Simulation summary

[HSE] interstitial H defect in the near-interface region of an amorphous Al2O3/bixbyite In2O3(001) stack, 0.9 Å into the bixbyite In2O3 from interface 1, bonded to 1 O at charge +1, bonded to 1 Al + 1 In at charge -1 (remark: one site in one model; a metastable level; this method missed its lab check): transition level above valence band of bixbyite In2O3 (0/-1) = 1.86 eV, transition level below conduction band of bixbyite In2O3 (0/-1) = 0.74 eV, transition level above valence band of amorphous Al2O3 (0/-1) = 2.03 eV, transition level below conduction band of amorphous Al2O3 (0/-1) = 3.41 eV